{"formula": "near-interfacial V_O defect with one N atom added, a-La2O3 on a-SiO2", "case": "1.8 Å from interface 1 on the amorphous La2O3 side", "xc": "r²SCAN", "remark": "one site in one model; the defect moves or rebonds away from this site; a lower structure may be missing; not checked against measurements", "energy required to remove the N atom to a free atom, with the Fermi level at midgap of amorphous La2O3 [eV]": 2.99}
{"formula": "α-Ga2O3 (R-3c) with a 3.12% Si fraction on the Ga sublattice (1.3×10²¹ cm⁻³)", "case": "periodic dopants in the neutral charge state, lattice vectors of the r2SCAN-relaxed undoped host, spin-orbit effects omitted", "xc": "r²SCAN", "remark": "the same calculation in HSE06 missed its lab check", "calculated band gap change of the undoped host at the same electron concentration in a jellium background [eV]": -0.018, "optical effective mass of the undoped host with the same number of electrons added in a jellium background [m_0]": 0.437, "unscreened plasma frequency of the undoped host with the same number of electrons in a jellium background [eV]": 2.02}
{"formula": "surface-fluorinated wurtzite ZnO(10-10), θ(F) = 11.9 nm⁻²", "case": "ligand transfer F* + SiHCl3 → Cl* + SiHFCl2, which hands Cl to a top Zn atom (originally bonded to 4 F and 1 O), 1.34 nm² surface cell", "xc": "RPBE//r²SCAN+rVV10", "remark": "r2SCAN+rVV10 missed its lab check on barriers; a higher saddle may lie on the way; the saddle covers only a later part of the step; the surface is metastable, as it has a lower form", "E(TS) − E(adsorbed state) [eV]": 1.53, "TS energy relative to separated reactants [eV]": 1.91}
{"formula": "CH2OH on O-precovered Ru(0001) (5.9 O/nm²)", "case": "surface cell area 1.02 nm²", "xc": "r²SCAN+rVV10//rev-vdW-DF2", "remark": "the same calculation in rev-vdW-DF2 missed its lab check on clean surfaces", "E_f [CH4(g)/H2O(g)/H2(g) reference] [eV]": 1.00, "shift in adsorption energy vs. the clean surface (positive if weaker) [eV]": 0.27}
{"formula": "short-circuited TiN(111)/Al0.67Sc0.33N(0001)/TiN(111) capacitor with a wurtzite film and Ti-terminated electrodes", "case": "8 cation planes thick, ordered alloy with zigzag chains of the rarer cation, rock-salt TiN strained to fit the film, abrupt single-domain model, with 1 N removed and 1 O added for each outermost cation at its top interface", "xc": "PBEsol on r²SCAN+rVV10 geometries", "remark": "not checked against measurements; the electrode is strained by up to 5.6%; a band edge is near the Fermi level in r2SCAN+rVV10, so carriers may spill into the film", "difference in electron barrier height averaged over both contacts (upward minus downward polarisation) [eV]": -1.03}
{"formula": "ZrSe2/Al2Se3 heterobilayer with polar α-In2Se3-type Al2Se3", "case": "1×1 on 1×1 supercell, polar layer strained to match, polarization pointing away from ZrSe2, which sits on the sixfold-coordinated side", "xc": "optB86b-vdW", "remark": "not checked against measurements", "energy of the ZrSe2 valence-band top with respect to the polar layer's valence-band top [eV]": 0.968, "ZrSe2 VBM with respect to the vacuum level below the polar layer [eV]": -3.909, "conduction-band offset (CBO) of ZrSe2 with respect to the polar layer [eV]": -0.378, "energy of the ZrSe2 conduction band bottom minus the vacuum energy under the polar layer [eV]": -3.523}
{"formula": "bond cleavage in adsorbed SiBr3I yielding SiBr3* + I* on the Mo/Si termination of tetragonal MoSi2(110)", "xc": "harmonic transition-state theory on rev-vdW-DF2", "remark": "this method missed its lab check on barriers; the barrier may be too low, as DFT didn't follow the whole path", "log10 k_fwd (s⁻¹) at 200 °C": 8.9, "log10 k_fwd (s⁻¹) at 300 °C": 9.5, "log10 k_fwd (s⁻¹) at 400 °C": 9.9, "log10(k_rev/s⁻¹) at 300 °C, per site at unit coverages": 4.1, "log10 of the fraction of gas-phase collisions with the surface that lead to reaction at 300 °C": 0.0}
{"formula": "α-Al2O3", "sg": "R-3c", "case": "C on O's site next to F on O's site, charge 0, spin 1/2, about C1 symmetry, nucleus: O with 4 Al at 1.82 to 1.98 Å, 2.78 Å from the atom with the most spin", "xc": "r²SCAN on HSE06 geometries", "remark": "in a test radical the isotropic part was over 25% off the all-electron value", "a_iso(¹⁷O) [MHz]": -26.4, "anisotropic ¹⁷O hyperfine coupling constant b (A∥ = a + 2b) [MHz]": -5.58}
{"formula": "a-Ga-Zn-O (cation ratio Ga:Zn = 1:2)", "case": "O atom (of those within 4 Å) whose 1s level changes most at an O vacancy (charge +2)", "xc": "r²SCAN with a full core hole", "remark": "such values missed their lab check; a learned potential made the glass; most sites include a lasting rearrangement of the glass", "site-averaged oxygen K-edge X-ray absorption onset for the 6 atoms bound to 1 gallium and 2 zinc (taken at 0.25 Mb after 1 eV broadening and calibration to the experimental peak of ZnO) [eV]": 531.77, "site-averaged oxygen K-edge X-ray absorption onset for the 10 atoms bound to 1 gallium and 3 zinc (taken at 0.25 Mb after 1 eV broadening and calibration to the experimental peak of ZnO) [eV]": 532.25, "spectral center of mass of the oxygen K-edge XAS within 528–548 eV, after 1 eV broadening and alignment to the measured ZnO peak, mean over 31 sites [eV]": 538.62, "center of gravity of the O K-edge absorption spectrum between 528 and 548 eV (broadened by 1 eV, calibrated against the measured peak of ZnO, lowest of 31 sites) [eV]": 538.13, "highest of 31 site-resolved oxygen K-edge absorption centroids (taken from 528 to 548 eV, spectra broadened by 1 eV and calibrated to the experimental ZnO peak) [eV]": 539.08, "O K-edge centroid scatter (1σ, 31 sites) [eV]": 0.22}
{"formula": "rutile germanium oxide", "case": "complex of silicon substituting for germanium and a missing germanium atom, charge -3, spin 1/2, about C1 symmetry, nucleus: O with 1 Si at 1.80 Å and 1 Ge at 1.93 Å, with the most spin", "xc": "r²SCAN on HSE06 geometries", "remark": "in a test radical the isotropic part was over 25% off the all-electron value", "a_iso(¹⁷O) [MHz]": -104, "anisotropic ¹⁷O hyperfine coupling constant b (A∥ = a + 2b) [MHz]": -121}
{"formula": "tetragonal hafnium orthosilicate (HfSiO4)", "sg": "I41/amd", "case": "nickel substituting for hafnium, net magnetization 2 μB (q = -2), 1 μB (q = -3)", "xc": "DD-r²SCAN", "offset ΔQ of the potential energy curve minima for charge states -2 and -3 [amu^½ Å]": 2.90, "largest single-atom relaxation between charge states -2 and -3 [angstrom]": 0.31}
{"formula": "amorphous In-Ga-Zn oxide (In:Ga:Zn = 3:1:1)", "case": "In atom (bonded to 5 O; 3.77 Å from the defect) at an O vacancy with one H 2.1 Å away (charge -1; as H on metal; the missing O was bonded to 1 In and 3 Zn; the metals nearest to the vacant site are Zn at 1.6 Å, Zn at 1.9 Å, In at 2.0 Å, Zn at 2.7 Å and Zn at 3.3 Å)", "xc": "HSE06 on r²SCAN geometries", "remark": "such values missed their lab check, which had only other elements; a learned potential made the glass; it may ionize in a larger cell; metals trap two of the electrons, and in HSE06 such forms are almost never as stable as charge +1", "QCC C_Q for In-115 [MHz]": 230}
{"formula": "lattice diffusion of C in Mo", "xc": "rev-vdW-DF2", "remark": "the same calculation in r2SCAN missed its lab check", "Q_d, including any defect formation [eV]": 1.26}
{"formula": "MgAl2O4 spinel", "sg": "Fd-3m", "case": "W on Mg's site", "xc": "r²SCAN", "remark": "the spin is unsure", "number of unpaired electrons in the +4 charge state": 0.0, "number of unpaired electrons in the +3 charge state": 1, "number of unpaired electrons in the +2 charge state": 2, "number of unpaired electrons in the +1 charge state": 3, "number of unpaired electrons in the 0 charge state": 4, "number of unpaired electrons in the -2 charge state": 4}
{"formula": "Zr-site Ti in amorphous Cu50Zr50", "case": "site average", "xc": "r²SCAN", "remark": "a learned potential made the glass", "Bader charge on the Ti atom [e]": 0.97, "V_Bader(Ti) [Å3]": 13.4, "Ti magnetic moment [Bohr magnetons]": 0.9, "nearest-neighbour distance from Ti [angstrom]": 2.67}
{"formula": "amorphous In-Ga-Zn-O (In:Ga:Zn = 2:1:3)", "case": "Zn atom (bonded to 4 O at 1.97 to 2.07 Å), non-defective cell, melt-quench realization 7", "xc": "r²SCAN with semicore states", "remark": "such values missed their lab check; a learned potential made the glass", "zinc-67 quadrupolar coupling C_Q [MHz]": -17.8}
{"formula": "sublimation 1/2 La2(C2H12B2N)6(s) → LaB6C6H36N3(g) (C2H12B2N has SMILES [BH3-][N+]([BH3-])(C)C)", "case": "molecular crystal, space group Pna21, 4 formula units per primitive cell, hypothetical packing copied from the Y analogue", "xc": "r²SCAN+rVV10//rev-vdW-DF2", "remark": "the same calculation in rev-vdW-DF2 missed its lab check on differences between like compounds", "magnitude of the static lattice energy (vibrations neglected) [kJ mol⁻¹]": 124.6, "heat of sublimation at 298 K (approximated as static energy − 2RT) [kJ mol⁻¹]": 119.6}
{"formula": "amorphous In-Ga-Zn-O (In:Ga:Zn = 1:2:1)", "case": "Ga atom (with a share of the trapped electrons; neighbours O at 1.89, 1.97 and 2.02 Å; H at 2.05 Å; nearest metal Ga at 2.40 Å; 1.69 Å from the defect) at an O vacancy holding one H (charge -1; as H on metal; the missing O was bonded to 1 In and 2 Ga; nearest metals Ga at 1.7 Å, Ga at 2.1 Å, Ga at 2.5 Å, In at 3.2 Å and In at 3.4 Å)", "xc": "HSE06 ΔSCF on r²SCAN geometries", "remark": "not checked against measurements; a learned potential made the glass; metals trap two of the electrons, and in HSE06 such forms are almost never as stable as charge +1; includes a lasting rearrangement of the glass; without the cell's charged background, about 0.2 eV higher per unit of positive charge", "Ga 2p binding energy relative to the average for gallium in the defect-free film [eV]": -0.53}
{"formula": "reaction 3 Al(C2H5)3(g) + 2 NiCp(NO)(g) → Ni2Al3(s) + 2 CH2CHCHCH2(g) + 6 C2H4(g) + 3 C2H6(g) + 2 CO(g) + 1/2 H2(g) + N2(g)", "xc": "rev-vdW-DF2", "remark": "this method missed its lab check, putting depositions too far uphill", "reaction energy (electronic) [eV]": -1.73, "Gibbs free energy of reaction at 200 °C and 1 bar partial pressure of each gas [eV]": -8.51, "Gibbs free energy of reaction at 300 °C and 1 bar partial pressure of each gas [eV]": -9.80, "Gibbs free energy of reaction at 400 °C and 1 bar partial pressure of each gas [eV]": -11.06}
{"formula": "tetragonal ruthenium oxide (RuO2)", "sg": "P42/mnm", "case": "(110)-oriented surface, rutile structure, 15.8 Å thick slab, O-terminated on both sides, relaxed in a (1×1) surface cell, cleaved between atomic planes 0.70 Å apart, Ru atom 1.27 Å below the topmost atom", "xc": "r²SCAN", "atomic displacement along the outward surface normal from the bulk-truncated position [angstrom]": -0.10, "lateral atomic relaxation from the bulk-truncated position [angstrom]": 0.00, "QTAIM atomic charge [e]": 1.68, "d_min(Ru-O) [angstrom]": 1.859}
{"formula": "pristine (110) surface of rutile TiO2", "case": "ordered monolayer of the thiol C12H10S (R-SH → RS* + H*, R = biphenyl-4-yl, H* on a surface anion)", "xc": "BEEF-vdW on rev-vdW-DF2 geometries", "remark": "not checked against measurements; sensitive to the slab's thickness; a small difference, which magnifies errors", "grafting energy per additional molecule between grafting densities of 2.61 and 3.49 nm⁻² (negative = favourable) [eV]": 0.0}
{"formula": "polar Pca2₁ phase of HfO2 with 12.5 cat.% Y and compensating vacancies on 3.12% of O sites", "case": "(001)-oriented film, ε = -2% (biaxial), one Hf28Y4O62 special quasirandom structure, monodomain, x1 along the long cell axis, x3 along P referenced to fluorite", "xc": "PBEsol", "remark": "not checked against measurements", "d33,eff of a clamped film along the film normal [pm/V]": -0.66}
{"formula": "rutile stannic oxide", "sg": "P42/mnm", "case": "complex of nitrogen substituting for oxygen and nitrogen substituting for oxygen, charge +1, spin 1/2, about C1 symmetry, nucleus: Sn with 5 O at 2.03 to 2.08 Å and 1 N at 2.13 Å, 2.13 Å from the atom with the most spin", "xc": "PBEsol on HSE06 geometries", "remark": "this charge is never the stable one; the isotropic part lacks core polarization", "isotropic component of the tin-119 hyperfine tensor [MHz]": 329, "anisotropic part (A∥ − a)/2 of the ¹¹⁹Sn hyperfine interaction [MHz]": 6.60}
{"formula": "adlayer of acac on Pt(111)", "case": "1.29 nm² cell, acac: acetylacetonate", "xc": "rev-vdW-DF2", "remark": "not checked against measurements; at best metastable in rev-vdW-DF2", "ΔE_f per adsorbate at θ = 6.2 nm⁻² (ref. CH4(g), H2O(g), H2(g)) [eV]": 5.97}
{"formula": "amorphous In-Ga-Zn oxide (In:Ga:Zn = 3:2:1)", "case": "O atom (bonded to 2 Ga and 1 Zn; 3.22 Å from the defect) at interstitial H (charge -1; as a hydroxyl; nearest metals In at 2.6 Å, Ga at 2.6 Å, In at 2.6 Å, In at 2.6 Å and Ga at 2.9 Å)", "xc": "r²SCAN", "remark": "not checked against measurements; a learned potential made the glass; it may ionize in a larger cell; metals trap two of the electrons, and in HSE06 such forms are almost never as stable as charge +1; without the cell's charged background, about 0.2 eV higher per unit of positive charge; with the core hole its sign may differ", "initial-state O 1s binding energy relative to the average for oxygen in the defect-free film [eV]": 0.19, "defect-induced initial-state shift in the O 1s binding energy of the same atom [eV]": -0.14}
{"formula": "polar o-Hf0.5Zr0.5O2 co-doped on the cation sublattice with Y (3.12%) and P (3.12%)", "case": "zero pressure, single Hf15Zr15YPO64 SQS realization, uniform (no nucleation or domain walls) switching through the tetragonal phase", "xc": "LDA", "remark": "not checked against measurements", "ΔE between final and initial polarization states, E_final − E_initial, with dopants kept on their original sites [meV per formula unit]": -3.5, "switched charge density along c divided by two (P_s) [μC cm⁻²]": 45.0}
{"formula": "the first transition state in the aqueous cleavage of the Hf-O bond of Hf(OH)3-OY(OH)2(H2O) (a cluster model of doped or mixed HfO2) by F⁻", "case": "3 further explicit waters, etchant at 1 mol/L, a path on which the metal first binds the new group; at this point: Hf-F forms", "xc": "B3LYP-D4/C-PCM", "magnitude of the imaginary frequency ν‡ [cm^-1]": 89}
{"formula": "CF2 on alpha-cristobalite SiO2(101) bearing 4.9 surface Cl per nm²", "case": "not dissociated, surface concentration 0.61E14 cm-2", "xc": "r²SCAN+rVV10", "remark": "not checked against measurements; at best metastable, as a reacted form is lower in r2SCAN+rVV10", "E_ads (negative for stable adsorption) [eV]": -0.25}
{"formula": "monoclinic HfO2", "sg": "P21/c", "case": "Ti on Hf's site next to interstitial N, net spin 0 μB at charge -1 and 1 μB at charge -2, in a metastable form at charge -1", "xc": "r²SCAN", "remark": "one charge is never the lowest (negative U); such values missed their lab check", "E_rel (q = -1, from the q = -2 geometry) [eV]": 0.84, "Huang-Rhys parameter for charge state -1, from the relaxed geometry of charge state -2": 16, "energy of the effective phonon mode at charge -1, 1D configuration coordinate for the -1/-2 transition [meV]": 45, "E_rel (q = -2, from the q = -1 geometry) [eV]": 0.84, "Huang-Rhys parameter for charge state -2, from the relaxed geometry of charge state -1": 16, "energy of the effective phonon mode at charge -2, 1D configuration coordinate for the -1/-2 transition [meV]": 43}
{"formula": "Zn/Ge co-substituted wurtzite GaN with cation-site fractions of 12.5% Zn and 12.5% Ge", "case": "unstressed single-domain crystal, disorder represented by a single Ga36Zn6Ge6N48 quasirandom cell", "xc": "PBEsol", "remark": "the same calculation in r2SCAN+rVV10 missed its lab check", "piezoelectric strain coefficient d33 [pm/V]": 2.7, "piezoelectric strain coefficient d31 [pm/V]": -1.5, "piezoelectric strain coefficient d15 [pm/V]": -3.3, "thin-film piezoelectric coefficient d33,f along c, substrate-clamped [pm/V]": 1.91}
{"formula": "bare TiN(100)", "case": "band of the Hf-Cl stretch of Cl bonded to Hf and Ti (2 modes per cell) at the reacting site after the step HfCl4 → HfCl3* + Cl*, cell area 1.2 nm²", "xc": "r²SCAN+rVV10", "remark": "such values missed their lab check in r2SCAN+rVV10; the product may have lower forms; less sure, as it couples to atoms that were held", "intensity-weighted average harmonic wavenumber [cm^-1]": 343}
{"formula": "ferroelectric Pca2_1 HfO2(111) film sandwiched between Ru(0001) electrodes under short-circuit conditions", "case": "6 cation planes thick, hcp Ru strained to fit the film, abrupt single-domain model, polarization counted from cubic fluorite, with 1 O added for each outermost cation at its top interface, polarized away from the top interface", "xc": "HSE06 band edges on the r²SCAN+rVV10 line-up", "remark": "this method missed its lab check", "n-type Schottky barrier with polarisation pointing away from the interface [eV]": 3.43, "n-type SBH (polarization into the interface) [eV]": 2.75, "hole barrier height for polarization directed away from the interface [eV]": 2.62, "hole Schottky barrier height with polarization pointing toward the interface [eV]": 3.30}